bare wurtzite ZnO(101̄0) surface, surface Zn atom (bonded to 3 O, and to S of the adsorbate; level with the adsorbate-free surface's top heavy atom) beside intact adsorbed EtSH, surface coverage 0.75 nm⁻²; r2SCAN ΔSCF on r2SCAN+rVV10 geometries (remark: its lab check passed, but had no case like this; its calibration, in a metal, may not carry over; at best metastable, as a reacted form is lower); Zn 2p3/2 BE (vs. E_vac of the adsorbate-free surface, one-point calibration to experiment) 1026.44 eV